NiSnSb (F-43m)
functional: PET-OMat-S (machine-learned potential)
heat of formation: -0.11 eV per atom

Co2AgGa2 (P-3m1)
functional: DFT (LDA)
heat of formation: 0.01 eV per atom

RuW2N3 (Cm)
functional: AM05
remark: doubtful: it includes the strain energy of another functional's geometry
heat of formation: -0.16 eV per atom

Ba2HgSOBr2 (Cm)
functional: mBEEF
heat of formation: -2.03 eV per atom

CaCu2AlS4 (I-42m)
functional: DFT-HSE06
remark: doubtful: it includes the strain energy of another functional's geometry
heat of formation: -1.03 eV per atom

Heusler LiIrGa2
functional: MS2
heat of formation: -0.50 eV per atom

In5As3S3 (Pmm2)
functional: PBEsol+D3(BJ)
remark: doubtful: it includes the strain energy of another functional's geometry
heat of formation: -0.33 eV per atom

LaRhNiGa2 (I-4m2)
functional: rSCAN
heat of formation: -0.71 eV per atom

NaLiClI (Cc)
functional: DFT-r2SCAN
heat of formation: -1.76 eV per atom

RuMoCN (Amm2)
functional: r²SCAN+SOC
heat of formation: 0.11 eV per atom

MgLuNO (P4/mmm)
functional: MACE-MPA-0 (machine-learned potential)
heat of formation: -2.30 eV per atom

SrLaZn2Ga2 (P-3m1)
functional: DFT (LDA)
heat of formation: -0.48 eV per atom